DFT results

According to DFT (r2SCAN), rhombohedral LaAu3Al7 in R-3c, rhombohedral has a ratio of absorption cross-section to particle volume for a small sphere suspended in water at wavelengths of 400 to 700 nm of 10 μm²/μm³ and a ratio of absorption cross-section to particle volume for a small sphere suspended in water at wavelengths of 700 to 1350 nm of 3.1 μm²/μm³.

According to DFT (r2SCAN), V3CrGa2C2 in P3m1 has an EFG Vzz (Cr) of 0.84 ×10²¹ V/m², an electric field gradient asymmetry η at the chromium nucleus of 0.73, a size of the Cr NMR quadrupolar coupling CQ of 3.04 MHz and a highest NQR transition frequency for Cr of 1.65 MHz.

According to DFT (r2SCAN), tetragonal Rh2In2Ga in P4/mbm, tetragonal has a bare plasma frequency ωpl of 4.31 eV, an rms electron group velocity at EF of 4.76 ×10⁵ m/s, a ρ·λ of 15.0 ×10⁻¹⁶ Ω m², a min. plasma freq. of 3.63 eV, a ħω_p (max) of 5.41 eV and a ρ × λ (best axis) of 12.0 ×10⁻¹⁶ Ω m².

At the r2SCAN+rVV10 shifted to the HSE06 gap level, orthorhombic C6H2K2N2O4 in Pnma, orthorhombic shows a n∞ of 1.71, an ε∞ of 2.92, a n(589 nm) of 1.74, a birefringence in the long-wavelength limit of 0.311, a Δn(589 nm) of 0.337 and an Abbe value of 30.